Simulation summary

* bare Cu(100), surface Cu atom (bonded to 8 Cu, and to C of the adsorbate; 0.1 Å above the adsorbate-free surface's top heavy atom; one of 4 alike) beside intact adsorbed Mo(CO)6, coverage 0.99 per nm²: r2SCAN on r2SCAN+rVV10 geometries (remark: at best metastable, as a reacted form is lower) ground-state partial charge on Cu from Bader analysis 0.09 e, Bader atomic charge q(Cu) in the core-hole final state, hole charge counted 0.54 e, spread of the Cu 2p3/2 initial-state shifts across like atoms (highest minus lowest) 0.11 eV